r²SCAN run on tantalum mononitride(11-20) slab in P-6m2, 8.7 Å film finished: density of states within about 0.2 eV of the Fermi level = 0.477 states/eV per atom
PBE run on Ru3Pt in Imm2, (100) surface, 6.8 Å film finished: density of states within about 0.2 eV of the Fermi level = 1.324 states/eV per atom
r2SCAN+D3(BJ) run on yttrium zirconium chloride YZrCl2 in R3m finished: density of states within about 0.2 eV of the Fermi level = 0.776 states/eV per atom, mean Fermi velocity = 1.136 10⁵ m/s
AM05 run on L10 FePt(110) slab, 9.5 Å film finished: density of states within about 0.2 eV of the Fermi level = 0.887 states/eV per atom, spin polarisation near the Fermi level = -51.59 %, largest spin moment on one atom = 3.196 μB
PBEsol run on Hf-Pd-Cd compound Hf4PdCd in C2/m, (100) facet, 11.8 Å film finished: density of states within about 0.2 eV of the Fermi level = 1.363 states/eV per atom
r²SCAN run on fcc copper(311) slab, 14.0 Å film finished: density of states within about 0.2 eV of the Fermi level = 0.307 states/eV per atom
r²SCAN run on CuSn4AuBi4 in C2, (100) surface, 9.9 Å film finished: density of states within about 0.2 eV of the Fermi level = 0.358 states/eV per atom
LDA run on cobalt nickel silicide CoNi2Si6 in Immm finished: density of states within about 0.2 eV of the Fermi level = 0.137 states/eV per atom
PBEsol run on Au, (110) film, about 13 Å thick, with Pd for the outermost Au (remark: doubtful) finished: density of states within about 0.2 eV of the Fermi level = 0.437 states/eV per atom
PW91 run on potassium metal, (001) surface slab, about 8 Å thick, with Li for the outermost K (remark: doubtful) finished: density of states within about 0.2 eV of the Fermi level = 0.887 states/eV per atom
PBEsol run on titanium ruthenium germanide TiRuGe, (001) surface slab, about 12 Å thick (on the ordered crystal's own axes) finished: density of states within about 0.2 eV of the Fermi level = 0.471 states/eV per atom
PBE run on hafnium titanium carbide Hf5TiC6 in C2/m, (100) facet, 4.8 Å film finished: density of states within about 0.2 eV of the Fermi level = 0.448 states/eV per atom
LDA run on Ta-Nb-Mo compound TaNb3Mo2 in P-3m1 finished: density of states within about 0.2 eV of the Fermi level = 0.829 states/eV per atom
PBE run on rock-salt titanium monocarbide(110) slab, 4.6 Å film finished: density of states within about 0.2 eV of the Fermi level = 0.517 states/eV per atom
LDA run on NiPtGeSi(010) slab in Pmc21, 17.7 Å film finished: density of states within about 0.2 eV of the Fermi level = 0.394 states/eV per atom
PBEsol+D3(BJ) run on In2GaS4 in P3m1 finished: density of states within about 0.2 eV of the Fermi level = 0.423 states/eV per atom